Task: estimate the PET-OMat-S (machine-learned potential) result for ordered AlP0.2As0.8 (R3m) (+1% (0001) biaxial strain).
Answer: energy relative to the unstrained cell 2.235 meV/atom and mean in-plane stress, positive in tension 1.534 GPa

Q: What does DFT (PBEsol) give for CaAg2GeO4 (I-42m) (+2.4% uniaxial strain along [100])?
A: The energy relative to the unstrained cell is 1.011 meV/atom and the uniaxial stress, positive in tension is 0.964 GPa.